Simulation summary

Formula & Space group & Functional & Reflectance (450 nm) [%] & Reflectance (550 nm) [%] & Reflectance (633 nm) [%] & Reflectance (650 nm) [%] \\
\hline
Y4MgS5 & I4/m & r2SCAN meta-GGA & 28 & 61 & 70 & 72 \\
Ba2ScIrO6 & Fm-3m & r2SCAN meta-GGA & 18 & 22 & 19 & 19 \\
Nb5GaP2 & I4/mcm & r2SCAN meta-GGA & 49 & 54 & 56 & 57 \\
Ca3InGa3 & C2/m & r2SCAN meta-GGA & 54 & 54 & 54 & 54 \\
HfZrRhCu & Amm2 & r2SCAN meta-GGA & 46 & 50 & 55 & 56 \\
Hf4PdZn3 & P4/mmm & r2SCAN meta-GGA & 51 & 56 & 58 & 58 \\
CaLaY2 & R3m & r2SCAN meta-GGA & 60 & 58 & 57 & 58 \\
ScIrSi2 & Pnma & r2SCAN meta-GGA & 51 & 50 & 46 & 46 \\
Y2IrPd & P4/mmm & r2SCAN meta-GGA & 37 & 42 & 56 & 59 \\
Ba3Ag2Si2 & C2/m & r2SCAN meta-GGA & 36 & 45 & 45 & 44 \\
Y4Pd3Al & Pmm2 & r2SCAN meta-GGA & 43 & 56 & 55 & 55 \\
La6CSe5 & C2/m & r2SCAN+rVV10 & 17 & 15 & 17 & 16 \\
ScPtAg & Cmcm & r2SCAN meta-GGA & 41 & 50 & 53 & 54 \\
HfRh6SiP3 & P-6 & r2SCAN meta-GGA & 46 & 52 & 50 & 50 \\
EuCuSb & P63/mmc & r2SCAN meta-GGA & 46 & 52 & 46 & 45 \\
Co3GaGe2 & P6/mmm & r2SCAN meta-GGA & 43 & 49 & 53 & 54 \\